amorphous Si3N4 with 4.3 NH2 and 4.3 NH per nm², reaction Ru(tmm)(CO)3 → Ru(tmm)(CO)2* + CO (Ru(tmm)(CO)3 = tricarbonyl(trimethylenemethane)ruthenium) at a full inhibitor layer of butanoic acid (bound by nPrCOOH + NH2* → C4H7O2* + NH3; 4.3 per nm²), 1.16 nm² cell, gas at 10 Pa by transition-state theory on HSE06-D3(BJ)//r2SCAN+rVV10 (remark: not checked against measurements; from a constrained structure, not a true saddle; its edge-sharing tetrahedra may be unusually reactive; one patch of a glass that a learned potential made; the final products' energy is unknown; the slab has a lower form; with estimated vibrations) -> log10 of the net rate per site in s⁻¹, ignoring competing reactions (150 °C) -38.0, log10 of the net rate per site in s⁻¹, ignoring competing reactions (250 °C) -30.8, log10 of the net rate per site in s⁻¹, ignoring competing reactions (350 °C) -25.8
Ge (Fd-3m) with Sn on 3.12% of the Ge sites (1.4×10²¹ cm⁻³), periodic array of neutral dopants, at the undoped r2SCAN lattice, no spin-orbit coupling, conduction band edge taken at L by LAK on r2SCAN geometries (remark: the same calculation in HSE06 missed its lab check) -> calculated change in the band gap on doping (between the host-like band edges) -0.007 eV
Mo (110), bare, reaction SiMe2(nBu)(NMe2) → C8H20NSi* + H* (by C-H scission; SiMe2(nBu)(NMe2) = butyl(dimethylamino)dimethylsilane), 1.12 nm² surface unit cell by RPBE//r2SCAN+rVV10 (remark: not checked against measurements) -> reaction energy (from the separated reactants to the adsorbed products, with the surface annealed) 0.02 eV
atomic Cl adsorbed on Al/Ni-terminated NiAl(110) precovered with 8.5 Cl per nm², 0.94 nm² surface supercell by optB88-vdW//rev-vdW-DF2 (remark: the same calculation in rev-vdW-DF2 missed its lab check on clean surfaces) -> adsorption energy (negative if bound) -2.47 eV, change in adsorption energy from the clean surface (positive if weaker) 0.82 eV
clean C54-TiSi₂(001), C atom (bonded to H and 2 C, and to Ti of the surface; one of 4 alike) of intact adsorbed CoCp2, at a coverage of 0.64/nm² by r2SCAN ΔSCF on r2SCAN+rVV10 geometries (remark: not checked against measurements; the thin slab distorts; the surface is metastable, as it has a lower form; partly dissociated, with a bond stretched by over 18%) -> core-level C 1s binding-energy shift (relative to C bonded to 4 H in gaseous CH4, after adding the adsorbate-free surface's work function) -2.71 eV, initial-state part of the C 1s shift (relative to C bonded to 4 H in gaseous CH4, after adding the adsorbate-free surface's work function) 1.29 eV, final-state (screening) part of the C 1s shift (relative to C bonded to 4 H in gaseous CH4, after adding the adsorbate-free surface's work function) -4.00 eV
monoclinic zirconium oxide, titanium-for-zirconium substitution by DD-RSH-CAM (remark: this method missed its lab check on levels) -> zero phonon line (hole capture at charge -1) 4.12 eV, relaxation energy (hole capture at charge -1) 1.15 eV, mean phonon energy (hole capture at charge -1) 73 meV, lower bound on the Huang Rhys factor (hole capture at charge -1) 15.7, classical barrier to nonradiative capture (hole capture at charge -1) 1.91 eV, emission peak if radiative (hole capture at charge -1) 2.97 eV
Si(100)-(2×1) with every dimer capped by one OH and one H, the OH groups aligned on one side of the row, surface Si atom (bonded to H and 2 Si, and to O of the adsorbate; 1.4 Å below the adsorbate-free surface's top heavy atom) beside reacted N2O (split into N2 (with no bond to the surface) and O (on Si)), at a coverage of 0.85/nm² by HSE06 ΔSCF on r2SCAN+rVV10 geometries (remark: other products may be lower) -> core-level Si 2p3/2 binding energy (from the vacuum level of the adsorbate-free surface, calibrated to one measured line) 104.87 eV, core-level Si 2p3/2 binding-energy shift (relative to the substrate's own line) 1.19 eV
Mg on Ga's site near the interface of amorphous SiO₂ on amorphous InGaZnO₄ (model 2), 3.9 Å from interface 1 on the amorphous InGaZnO₄ side by TASK (remark: one site in one model; a metastable level in HSE06; the same calculation in HSE06 missed its lab check) -> transition level above valence band of amorphous InGaZnO4 (+1/0) 0.44 eV, transition level above valence band of amorphous InGaZnO4 (0/-1) 0.27 eV
amorphous In-Ga-Zn oxide (In:Ga:Zn = 2:1:1), 99 O atoms, defect-free, quenched sample 2 by r²SCAN (remark: not checked against measurements; a learned potential made the glass) -> mean initial-state O 1s binding-energy shift (of the 7 bonded to 2 In and 1 Ga, relative to the mean of all) 0.02 eV, mean initial-state O 1s binding-energy shift (of the 14 bonded to 2 In, 1 Ga and 1 Zn, relative to the mean of all) 0.24 eV, mean initial-state O 1s binding-energy shift (of the 8 bonded to 2 In and 1 Zn, relative to the mean of all) -0.32 eV, mean initial-state O 1s binding-energy shift (of the 5 bonded to 2 In and 2 Zn, relative to the mean of all) -0.27 eV, mean initial-state O 1s binding-energy shift (of the 4 bonded to 3 In, relative to the mean of all) -0.38 eV, mean initial-state O 1s binding-energy shift (of the 13 bonded to 3 In and 1 Ga, relative to the mean of all) 0.08 eV
amorphous InGaZnO4 with 6.9 OH per nm², O atom (in CH3O; bonded to C, and to Ga of the surface; accepting an H bond from O) of reacted MeOH (split into CH3O (on Ga) and H (on O)), coverage 0.86 per nm² by r2SCAN ΔSCF on r2SCAN+rVV10 geometries (remark: not checked against measurements; one small patch, and a learned potential made the glass; the surface is metastable, as it has a lower form; other products may be lower) -> core-level O 1s binding-energy shift (relative to O bonded to H and C in gaseous MeOH) -3.12 eV, initial-state part of the O 1s shift (relative to O bonded to H and C in gaseous MeOH) -0.73 eV, final-state (screening) part of the O 1s shift (relative to O bonded to H and C in gaseous MeOH) -2.39 eV
silicon-assisted abstraction RhCl(PF₃)₂* + Si* → Rh(PF₃)₂* + SiCl* on Rh(111) precovered with 10.2 Si per nm², 1.57 nm² surface supercell by RPBE//rev-vdW-DF2 (remark: the clean surface's value is doubtful; the barrier may be too low, as DFT didn't follow the whole path; the clean surface's cell may differ in width) -> energy of the transition state less that on the clean surface, both relative to the gas -0.15 eV
gas-phase reaction e + PO₂(OH) → PO(OH) + O⁺ + 2e by ωB97M-V//ωB97X-D3(BJ) (remark: not checked against measurements) -> thermochemical threshold energy at 0 K 18.64 eV
the gas-phase dissociation Sb(OEt)2⁺ → Sb(OEt)⁺ + OEt by ωB97M-V//ωB97X-D3(BJ) (remark: not checked against measurements; a structure keeps a stray imaginary mode) -> dissociation energy at 0 K 3.52 eV
bare (100) face of TiN, reaction Mo(MeCp)(CO)2(NO) → O* + C8H7MoNO2* (Mo(MeCp)(CO)2(NO) = dicarbonyl(methylcyclopentadienyl)(nitrosyl)molybdenum) at a full inhibitor layer of acetylacetone (enol) (bound by Hacac → C5H7O2* + ½ H2; 3.4 per nm²), 1.78 nm² periodic slab, gas held at 10 Pa by transition-state theory on rev-vdW-DF2//r2SCAN+rVV10 (remark: not checked against measurements; a product has no bond to the surface, and might desorb; its electronic state is in doubt; with estimated vibrations) -> log10 of the net rate per site in s⁻¹, ignoring competing reactions (150 °C) -23.5, log10 of the net rate per site in s⁻¹, ignoring competing reactions (250 °C) -19.7, log10 of the net rate per site in s⁻¹, ignoring competing reactions (350 °C) -17.1
monoclinic hafnium dioxide [P2₁/c], interstitial hydrogen atom complexed with an interstitial hydrogen atom, charge +1, spin 1/2, about C1 symmetry, nucleus: Hf with 7 O at 2.05 to 2.26 Å, 5.64 Å from the atom with the most spin by PBEsol on HSE06 geometries (remark: this charge is never the stable one) -> net spin on the atom (in its Voronoi cell) 0.012 electrons
gas-phase reaction [AlCl2(SH)]2 → 2 AlCl2(SH) by a collision-limit estimate on r2SCAN-D4//PBE0-D3(BJ) (remark: not checked against measurements) -> log10 of an upper bound on the high-pressure rate constant in s⁻¹ (200 °C) 1.4, log10 of an upper bound on the high-pressure rate constant in s⁻¹ (300 °C) 4.7, log10 of an upper bound on the high-pressure rate constant in s⁻¹ (400 °C) 7.1